Relaxed structures from a DFT study of the aqueous equilibrium [Hg(C3H4N2)(H2O)5]²⁺ + C3H4N2 ⇌ [Hg(C3H4N2)2(H2O)2]²⁺ + 3 H2O; ligand, in any protonation state: pyrazole

They can include metastable forms and fragments. Learned potentials proposed many of the starting structures.

A dissolved species (6 C, 12 H, 1 Hg, 4 N and 2 O atoms, charge +2, singlet), relaxed in B3LYP-D4 in a continuum of water:
25
pbc="F F F"
Hg -0.14 0.113 0.498
C -0.328 -4.045 0.8
C 0.168 -3.834 2.086
C 0.309 -2.447 2.206
N -0.082 -1.867 1.057
N -0.464 -2.846 0.215
H -0.591 -4.956 0.267
H 0.397 -4.586 2.836
H 0.662 -1.84 3.037
C 0.342 4.041 -0.825
C -0.76 4.303 -0.01
C -1.098 3.071 0.561
N -0.248 2.131 0.112
N 0.618 2.732 -0.727
H 0.94 4.689 -1.462
H -1.25 5.26 0.147
H -1.892 2.809 1.258
O -1.15 -1.014 -1.763
O 1.986 0.35 -1.175
H 2.826 0.092 -0.764
H -0.636 -0.784 -2.554
H 1.354 2.161 -1.166
H 1.9 -0.219 -1.956
H -2.057 -0.729 -1.957
H -0.805 -2.584 -0.721

A dissolved species (6 C, 10 H, 1 Hg, 4 N and 1 O atoms, charge +2, singlet), relaxed in B3LYP-D4 in a continuum of water:
22
pbc="F F F"
Hg 0.387 -0.443 0.117
C -2.985 -2.401 -1.306
C -2.231 -3.559 -1.117
C -0.997 -3.123 -0.624
N -1.015 -1.781 -0.526
N -2.225 -1.357 -0.942
H -4 -2.248 -1.67
H -2.538 -4.583 -1.311
H -0.11 -3.684 -0.338
C 2.463 3.003 1.137
C 3.494 2.126 1.473
C 2.995 0.847 1.208
N 1.738 0.956 0.741
N 1.429 2.268 0.702
H 2.394 4.089 1.177
H 4.476 2.383 1.86
H 3.457 -0.132 1.323
O -1.353 1.513 -0.378
H -1.458 2.011 -1.204
H 0.505 2.563 0.374
H -2.439 -0.355 -0.941
H -1.984 1.907 0.246

A dissolved species (6 C, 8 H, 1 Hg and 4 N atoms, charge +2, singlet), relaxed in B3LYP-D4 in a continuum of water:
19
pbc="F F F"
Hg 0.026 -0.024 -0.016
C -3.107 -0.278 -2.761
C -2.237 -1.154 -3.41
C -1.092 -1.2 -2.613
N -1.266 -0.396 -1.545
N -2.493 0.156 -1.65
H -4.11 0.064 -3.009
H -2.413 -1.687 -4.34
H -0.164 -1.754 -2.737
C 2.344 0.194 3.448
C 2.927 1.27 2.779
C 2.264 1.349 1.553
N 1.336 0.373 1.49
N 1.397 -0.318 2.647
H 2.535 -0.239 4.428
H 3.727 1.912 3.137
H 2.392 2.038 0.72
H -2.842 0.804 -0.943
H 0.776 -1.109 2.822

A dissolved species (6 C, 12 H, 1 Hg, 4 N and 2 O atoms, charge +2, singlet), relaxed in B3LYP-D4 in a continuum of water:
25
pbc="F F F"
Hg 0.435 0.277 0.124
C 0.033 -1.775 3.736
C 0.5 -0.59 4.302
C 0.717 0.275 3.223
N 0.398 -0.36 2.082
N -0.015 -1.6 2.407
H -0.264 -2.722 4.182
H 0.661 -0.381 5.356
H 1.079 1.3 3.2
C -0.068 1.739 -3.752
C 1.326 1.734 -3.785
C 1.724 1.268 -2.527
N 0.63 1.011 -1.789
N -0.448 1.3 -2.543
H -0.808 2.023 -4.497
H 1.967 2.029 -4.612
H 2.718 1.104 -2.116
O -0.4 -2.271 -0.271
O -2.185 0.654 -0.458
H -2.61 1.308 0.119
H -1.236 -2.301 -0.763
H 0.225 -2.792 -0.8
H -0.297 -2.239 1.651
H -1.383 1.173 -2.133
H -2.697 -0.162 -0.337

A dissolved species (6 C, 10 H, 1 Hg, 4 N and 1 O atoms, charge +2, singlet), relaxed in B3LYP-D4 in a continuum of water:
22
pbc="F F F"
Hg 0.283 -0.301 0.091
C -3.009 -2.428 -1.308
C -2.197 -3.545 -1.11
C -0.986 -3.043 -0.626
N -1.072 -1.702 -0.541
N -2.302 -1.344 -0.957
H -4.03 -2.331 -1.671
H -2.452 -4.585 -1.293
H -0.071 -3.555 -0.337
C 2.618 2.983 1.186
C 3.562 2.007 1.501
C 2.949 0.787 1.201
N 1.709 1.02 0.734
N 1.523 2.355 0.731
H 2.647 4.068 1.253
H 4.563 2.162 1.895
H 3.32 -0.232 1.291
O -1.697 1.365 -0.513
H -1.464 1.994 -1.215
H 0.643 2.761 0.41
H -2.553 -0.347 -0.96
H -1.983 1.912 0.236

A dissolved species with 12 outer waters (6 C, 36 H, 1 Hg, 4 N and 14 O atoms, charge +2, singlet), relaxed in B3LYP-D4 in a continuum of water:
61
pbc="F F F"
Hg -0.049 0.672 2.339
C -0.745 -3.18 3.819
C -0.223 -2.688 5.016
C 0.042 -1.334 4.773
N -0.305 -1.039 3.51
N -0.776 -2.164 2.944
H -1.093 -4.171 3.536
H -0.059 -3.237 5.939
H 0.457 -0.568 5.425
C 0.684 4.192 0.136
C -0.269 4.724 1.004
C -0.633 3.662 1.838
N 0.061 2.563 1.488
N 0.857 2.9 0.455
H 1.247 4.638 -0.681
H -0.647 5.743 1.028
H -1.345 3.623 2.66
O -1.206 -0.898 0.573
O 1.965 -0.324 1.212
H 2.096 -1.247 1.542
H -0.555 -0.837 -0.165
H 1.495 2.231 -0.023
H 1.622 -0.435 0.306
H -2.044 -0.489 0.239
H -1.083 -2.108 1.959
O -5.863 -0.008 0.881
H -6.031 0.726 1.493
H -5.904 -0.801 1.439
O -3.445 0.259 -0.434
H -4.31 0.152 0.027
H -3.523 -0.192 -1.309
O 3.806 -2.835 -0.527
H 4.545 -3.435 -0.709
H 4.18 -1.917 -0.6
O -2.39 2.578 -1.434
H -2.825 1.834 -0.951
H -1.959 3.116 -0.753
O 2.59 1.415 -1.214
H 2.692 1.941 -2.022
H 1.938 0.703 -1.437
O -1.004 0.799 -3.007
H -1.396 1.539 -2.482
H -0.605 1.202 -3.814
O 2.498 -2.91 1.904
H 2.981 -3.027 1.051
H 1.715 -3.477 1.836
O 1.746 -2.86 -2.354
H 2.497 -2.936 -1.716
H 1.186 -3.631 -2.178
O -3.238 -0.797 -2.973
H -2.975 -1.729 -2.981
H -2.4 -0.29 -3.107
O 0.206 1.824 -5.267
H -0.303 1.653 -6.076
H 0.313 2.788 -5.249
O 0.707 -0.527 -1.406
H 0.094 -0.08 -2.048
H 1.011 -1.374 -1.821
O 4.757 -0.288 -0.771
H 4.022 0.356 -0.906
H 5.195 0 0.044

A dissolved species with 12 outer waters (6 C, 34 H, 1 Hg, 4 N and 13 O atoms, charge +2, singlet), relaxed in B3LYP-D4 in a continuum of water:
58
pbc="F F F"
Hg 1.663 -2.004 -0.217
C -0.957 -4.374 -2.494
C -0.261 -5.446 -1.935
C 0.71 -4.864 -1.11
N 0.597 -3.527 -1.174
N -0.414 -3.245 -2.014
H -1.791 -4.339 -3.192
H -0.434 -6.505 -2.104
H 1.471 -5.324 -0.484
C 4.315 0.772 1.531
C 4.776 -0.37 2.187
C 3.992 -1.414 1.688
N 3.117 -0.919 0.791
N 3.326 0.406 0.702
H 4.618 1.815 1.6
H 5.573 -0.435 2.922
H 4.005 -2.477 1.916
O -0.037 -0.616 -1.552
H 0.327 0.125 -2.101
H 2.727 1.051 0.112
H -0.629 -2.247 -2.173
H -0.618 -0.205 -0.864
O 1.876 2.289 -0.538
H 1.153 2.362 0.126
H 1.465 2.047 -1.401
O -4.122 0.894 0.899
H -4.601 1.204 0.115
H -4.614 0.093 1.215
O 3.12 0.822 -4.582
H 3.963 1.065 -4.168
H 3.198 -0.132 -4.744
O -3.803 2.717 2.945
H -3.965 2.097 2.193
H -4.603 3.261 3.001
O 0.128 2.238 1.582
H -0.394 2.941 2.044
H 0.542 1.68 2.283
O 0.956 1.448 -2.981
H 1.716 1.237 -3.573
H 0.3 1.946 -3.523
O -1.462 0.317 0.533
H -0.968 1.091 0.91
H -2.424 0.514 0.628
O 1.127 0.372 3.38
H 0.799 -0.416 2.889
H 2.087 0.254 3.441
O -1.45 4.098 2.811
H -2.335 3.653 2.828
H -1.574 4.891 2.268
O -0.013 -1.583 1.762
H -0.5 -2.364 2.067
H -0.685 -0.978 1.351
O -5.343 -1.335 1.89
H -6.196 -1.155 2.317
H -5.544 -2.01 1.222
O -0.912 2.839 -4.472
H -1.605 2.25 -4.812
H -1.392 3.493 -3.939

A dissolved species with 12 outer waters (6 C, 40 H, 1 Hg, 4 N and 16 O atoms, charge +2, singlet), relaxed in B3LYP-D4 in a continuum of water:
67
pbc="F F F"
Hg 0.38 0.443 0.103
C 2.706 1.91 3.271
C 1.936 1.035 4.041
C 1.088 0.395 3.129
N 1.343 0.864 1.895
N 2.321 1.78 1.992
H 3.496 2.605 3.546
H 1.987 0.881 5.115
H 0.32 -0.358 3.285
C -0.904 -1.434 -3.417
C -1.333 -0.152 -3.768
C -0.95 0.665 -2.698
N -0.328 -0.088 -1.774
N -0.308 -1.357 -2.219
H -0.981 -2.386 -3.939
H -1.852 0.147 -4.674
H -1.086 1.732 -2.539
O -1.559 -0.818 1.276
O -0.944 2.684 0.134
O 0.881 -3.122 -0.57
O 3.063 2.688 -0.424
H 2.674 2.242 1.107
H 0.139 -2.111 -1.623
H -1.915 -0.191 1.946
H -2.234 -0.834 0.554
H -0.829 2.999 1.063
H -1.893 2.425 0.07
H 1.659 -2.635 -0.202
H 0.286 -3.28 0.199
H 3.245 1.821 -0.863
H 2.28 3.062 -0.897
O -3.55 1.787 0.256
H -4.327 2.298 -0.017
H -3.649 0.888 -0.146
O 6.288 0.105 -2.008
H 6.747 -0.522 -1.427
H 6.73 0.953 -1.846
O -5.054 -2.855 -0.013
H -5.692 -2.668 0.693
H -4.433 -3.53 0.365
O 0.824 3.722 -1.664
H 0.684 3.297 -2.523
H 0.104 3.373 -1.085
O -3.487 -0.771 -0.668
H -3.251 -0.888 -1.601
H -4.114 -1.513 -0.448
O -2.643 1.233 2.786
H -3.131 1.503 1.97
H -3.319 1.081 3.463
O -0.871 3.351 2.811
H -0.06 3.141 3.299
H -1.478 2.593 2.981
O 2.374 -0.172 -3.935
H 1.602 0.4 -4.069
H 2.027 -1.071 -4.041
O -3.283 -4.687 0.968
H -2.412 -4.263 1.171
H -3.084 -5.371 0.311
O 3.579 0.211 -1.479
H 4.544 0.173 -1.679
H 3.123 0.06 -2.342
O 3.05 -1.726 0.367
H 2.854 -1.274 1.201
H 3.231 -1.002 -0.286
O -0.915 -3.404 1.536
H -1.154 -2.44 1.58
H -0.54 -3.626 2.402
